Simulation summary

calcite-type AlBO3 by PBEsol (remark: without LO-TO splitting) → highest phonon wavenumber at q = 0 (without LO–TO splitting) 1250 cm^-1